Calculated properties

[r2SCAN+rVV10] zinc-blende phase of Al0.67Sc0.33N in which calcium substitutes for 8.33% of the cations and oxygen for 8.33% of the anions, no applied stress, one SQS realization with cell contents Al28Sc16Ca4N44O4: effective coordination number of N = 3.7, mean interatomic distance from N to its bonded neighbors = 1.963 Å, effective coordination number of O = 3.3, mean interatomic distance from O to its bonded neighbors = 1.976 Å
[r2SCAN+rVV10] rock salt AlN with Mg on 12.5% of the cation sites and Zr on 12.5% of the cation sites, stress-free, one quasi-random Al36Mg6Zr6N48 cell: effective coordination number of N = 5.8, mean interatomic distance from N to its bonded neighbors = 2.071 Å
[r2SCAN+rVV10] Al0.75Sc0.25N in the zinc blende structure with beryllium occupying 12.5% of the cation sites and compensating vacancies at 4.17% of the nitrogen sites, no applied stress, one SQS realization with cell contents Al30Sc12Be6N46: effective coordination number of N = 3.6, mean interatomic distance from N to its bonded neighbors = 1.891 Å
[r2SCAN+rVV10] wurtzite AlN with 16.7% Zn and 16.7% Ti on the cation sublattice, (0001) film, ε_xx = ε_yy = 0%, single SQS cell (Al32Zn8Ti8N48): effective coordination number of N = 3.9, mean interatomic distance from N to its bonded neighbors = 1.911 Å
[r2SCAN+rVV10] wurtzite AlN with 25% Zn and 12.5% Ta on the cation sublattice, no applied stress, one SQS realization with cell contents Al30Zn12Ta6N48: effective coordination number of N = 3.8, mean interatomic distance from N to its bonded neighbors = 1.925 Å
[r2SCAN+rVV10] wurtzite AlN with B on 4.17% of the cation sites and Lu on 4.17% of the cation sites, stress-free, one quasi-random Al44B2Lu2N48 cell: effective coordination number of N = 3.8, mean interatomic distance from N to its bonded neighbors = 1.877 Å
[r2SCAN+rVV10] zinc blende Al0.83Sc0.17N with In on 2.08% of the cation sites, stress-free, one quasi-random Al39Sc8InN48 cell: effective coordination number of N = 3.9, mean interatomic distance from N to its bonded neighbors = 1.922 Å
[r2SCAN+rVV10] zb-Al0.75Sc0.25N:Hf with Hf on 18.8% of cation sites and compensating cation vacancies on 6.25%, no applied stress, one SQS realization with cell contents Al24Sc12Hf9N48: effective coordination number of N = 3.6, mean interatomic distance from N to its bonded neighbors = 1.971 Å
[r2SCAN+rVV10] layered hexagonal Ga0.75Sc0.25N alloyed with In (2.08% of the cation sublattice), flat layers imposed, no applied stress, one SQS realization with cell contents Ga35Sc12InN48: effective coordination number of N = 4.0, mean interatomic distance from N to its bonded neighbors = 2.019 Å
[r2SCAN+rVV10] wurtzite AlN with Li on 8.33% of the cation sites and Hf on 16.7% of the cation sites, stress-free, one quasi-random Al36Hf8Li4N48 cell: effective coordination number of N = 3.8, mean interatomic distance from N to its bonded neighbors = 1.924 Å
[r2SCAN+rVV10] wurtzite GaN with 6.25% Zn and 2.08% Mo on the cation sublattice, no applied stress, one SQS realization with cell contents Ga44Zn3MoN48: effective coordination number of N = 3.9, mean interatomic distance from N to its bonded neighbors = 1.946 Å
[r2SCAN+rVV10] wurtzite AlN with 6.25% Zn and 2.08% Mo on the cation sublattice, no applied stress, one SQS realization with cell contents Al44Zn3MoN48: effective coordination number of N = 3.9, mean interatomic distance from N to its bonded neighbors = 1.894 Å